compound & space group & theory & remark & formation energy per atom [eV per atom] & experiment \\
\hline
monoclinic Co$_3$PdGeSi$_3$ & Pm, #6 & MACE-MPA-0 (machine-learned potential) & - & -0.46 & - \\
orthorhombic Mo$_3$Co & Cmmm, #65 & SevenNet-l3i5 (machine-learned potential) & - & 0.05 & - \\
tetragonal calcium peroxide (CaO$_2$) & I4/mmm, #139 & r²SCAN & - & -2.08 & formation enthalpy = -157.5 kcal/mol \\
rhombohedral MnZrO$_3$ & R-3, #148 & r²SCAN & - & -3.01 & - \\
trigonal TaCoRe & P3m1, #156 & AM05 & doubtful: it includes the strain energy of another functional's geometry & 0.11 & - \\
MoSi2-type Au2Al & I4/mmm & PBEsol & - & -0.35 & Au2Al (phase not stated): formation enthalpy = -25 kcal/mol, or -0.361 eV/atom (298 K) \\
hexagonal Cd$_3$Y$_2$Pb$_3$ & P-6m2, #187 & LDA & doubtful: it includes the strain energy of another functional's geometry & -0.11 & - \\
trigonal ordered CdS$_{0.5}$Se$_{0.5}$ & P3m1, #156 & PBEsol & - & -0.58 & - \\
tetragonal Cu$_2$ZnO$_4$ & I4$_1$/a, #88 & PBEsol & - & -0.72 & - \\
Sc2Fe17C3 & R-3m & WC & doubtful: it includes the strain energy of another functional's geometry & -0.09 & - \\
NiAs-type CuSn & - & PET-MAD-S 1.6 (machine-learned potential) & - & 0.02 & - \\
LiCuH2 & P63/mmc & LDA & doubtful: it includes the strain energy of another functional's geometry & -0.14 & - \\
rhombohedral yttrium indium oxide (YInO$_3$) & R32, #155 & LDA & - & -2.91 & - \\
monoclinic In$_2$GeSiO$_7$ & Cm, #8 & rSCAN & doubtful: it includes the strain energy of another functional's geometry & -2.21 & - \\
monoclinic CoAuSb$_4$ & C2/m, #12 & rev-vdW-DF2 & - & 0.12 & - \\
monoclinic In$_3$GaAs$_2$Sb$_2$ & Cm, #8 & PET-OMat-S (machine-learned potential) & - & -0.18 & - \\
monoclinic Ta$_4$MoC$_5$ & C2/m, #12 & PET-OMAD-S (machine-learned potential) & - & -0.53 & - \\
LiNbBr6 & R-3 & PBEsol & - & -1.18 & - \\
tetragonal La$_2$CoHfO$_6$ & P4/mmm, #123 & RPBE & doubtful: it includes the strain energy of another functional's geometry & -2.60 & - \\
Y4InN5 & R-3m & PBEsol & - & -1.45 & - \\
AlLiO6Zr2 & No. 25 & PBE & - & -2.79 & - \\
trigonal ordered Ge$_{0.625}$Si$_{0.375}$ & P3m1, #156 & PBEsol & - & 0.02 & - \\
cubic Pd$_2$AgBi & Fm-3m, #225 & PET-OMAD-S (machine-learned potential) & - & -0.19 & - \\
wurtz-stannite AgCd$_2$GaS$_4$ & - & PET-MAD-S 1.6 (machine-learned potential) & - & -0.75 & - \\
cubic Fe$_4$As & P-43m, #215 & PET-OMat-S (machine-learned potential) & - & 0.71 & - \\
monoclinic Sc$_2$RuFeO$_6$ & C2/m, #12 & SCAN & doubtful: it includes the strain energy of another functional's geometry & -2.09 & - \\
hexagonal Ba$_5$Ni$_5$Sb & P-6m2, #187 & PBE & - & -0.16 & - \\
monoclinic CuAlW$_2$O$_8$ & P2, #3 & PBEsol & - & -2.15 & - \\
HfNb3Ge4 & Pmmn & PBEsol & - & -0.36 & - \\
PbHgSe2 & Cm & LDA & doubtful: it includes the strain energy of another functional's geometry & -0.18 & - \\
hexagonal CaCdGe & P-62m, #189 & MACE-MPA-0 (machine-learned potential) & - & -0.49 & - \\
Hf4Se3S5 & P3m1 & PBE+D3(BJ) & - & -1.56 & - \\